DFT results

formula & symmetry & system & functional & result \\
\hline
Co5Zn8 & No. 217 & - & PET-OMat-S (machine-learned potential) & Voigt–Reuss–Hill shear modulus 43.26 GPa; Hill-averaged Young's modulus 116.1 GPa; elastic tensor component C11 173.7 GPa; elastic tensor component C12 97.02 GPa; elastic tensor component C44 46.88 GPa \\
ordered W0.75Mo0.25S0.5Te1.5 & No. 6 & at 2 GPa & PBE+D3(BJ) & distance from S to its farthest first-shell neighbor 2.408 angstrom; relative volume variation -3.808 % \\